{"formula": "alpha-quartz SiO2", "case": "hydrogen interstitial next to carbon at the oxygen position, charge 0, spin 1/2, about C1 symmetry, nucleus: O with 2 Si at 1.60 to 1.62 Å, 2.75 Å from the atom with the most spin", "xc": "r2SCAN on HSE06 geometries", "eQV_zz/h at the ¹⁷O nucleus [MHz]": -4.79, "net unpaired spin inside the atomic Voronoi polyhedron [electrons]": 0.021}